Q: What does r2SCAN+rVV10 give for FeTa3N6 (R-3) (remark: the magnetic order is undecided)?
A: The net magnetization is 0.30 μB per atom.

Task: estimate the r2SCAN result for LiLaY2TiO7 (P21).
Answer: shear modulus of elasticity 62 GPa and Young's modulus 158 GPa

Task: estimate the r2SCAN+DMFT at 600 K with a fixed double counting result for MnNiAs (F-43m) (double counting: fixed, kelvin: 600).
Answer: percentage of magnetic-ion-derived states at the poorer edge of the DMFT gap Eg, reported as 0 if Eg is zero or set by a wide band 0.00 %

Q: What does r2SCANh give for Ca4VO5 (R-3m)?
A: The volume per atom is 12.8 Å3/atom.

Task: estimate the the RPA on the bulk modulus (on r2SCAN's orbitals) result for Y3Se2S (Immm).
Answer: RPA bulk modulus 96 GPa

Task: estimate the r2SCAN result for YGaMoO6 (P21).
Answer: calculated band gap 3.93 eV

Task: estimate the r2SCAN result for Ta7Si (Pm-3).
Answer: volume per atom 17.5 Å3/atom

Q: What does r2SCAN give for K2RuTaO6 (Fm-3m)?
A: The formation energy from the elements is -2.16 eV atom⁻¹.

Q: What does r2SCAN give for the (001) surface of CuCoSe2 (P-42m)?
A: The γ_surf is 0.54 J/m^2.

Q: What does r2SCAN give for Cu2P2O7 (Fdd2)?
A: The bulk modulus B0 is 122 GPa.

Q: What does r2SCAN give for Hf2TiN4 (Pnma)?
A: The volume per atom is 11.2 Å3/atom.

Q: What does r2SCAN+rVV10 give for Rh3SbTe5 (P2/m)?
A: The mass per unit volume is 8.37 g/cc, the E_hull (compound itself excluded from the hull) is 18 meV per atom, the crystal binding energy relative to isolated atoms is 4.13 eV atom⁻¹ and the electronic density of states at the Fermi level N(EF) is 0.29 per eV per atom.